DFT results

[transition-state theory on optB88-vdW//r2SCAN+rVV10] Cu (111), bare, reaction HfCp(NMe2)3 → C11H22HfN3* + H* (by C-H scission; HfCp(NMe2)3 = (cyclopentadienyl)tris(dimethylamido)hafnium) at a full inhibitor layer of pyrrole (bound by pyrrole → C4H4N* + ½ H2; 4.0 per nm²), 1.48 nm² surface unit cell, gas-phase pressure of 10 Pa (remark: not checked against measurements; an unconfirmed saddle; the inhibitors move aside, over an unknown barrier; with estimated vibrations): Arrhenius activation energy at 250 °C, relative to the adsorbed state = 0.91 eV, decadic logarithm of the rate coefficient in s⁻¹ for reaction out of the adsorbed state at 250 °C = 4.0, log10 of the reaction probability at 250 °C = -5.3
[HSE06 hybrid DFT] Al7BN8 (Cm, monoclinic), arsenic replacing boron, chemically ordered alloy (remark: this charge state isn't settled): d_min(As–N), q = +2 = 1.82 angstrom, arsenic displacement from the lattice site in the +2 charge state = 0.05 angstrom, d_min(As–N), q = 0 = 1.90 angstrom, arsenic displacement from the lattice site in the 0 charge state = 0.06 angstrom, d_min(As–N), q = -2 = 1.97 angstrom, arsenic displacement from the lattice site in the -2 charge state = 0.41 angstrom